Computed values

At the r2SCAN with HSE06 band edges level, C on Pb's site in tetragonal PbTiO3 (P4mm) (in the growth that favours it most, with chemical potentials relative to the elements of 0 eV for C and -0.32 eV for Pb) (remark: not checked against measurements) shows a defect formation energy at the valence band maximum (q = +2) of -0.59 eV, a defect formation energy at the valence band maximum (q = 0) of 4.28 eV, a defect formation energy at the valence band maximum (q = -2) of 9.34 eV and a defect formation energy with EF halfway between the VBM and CBM of 2.46 eV.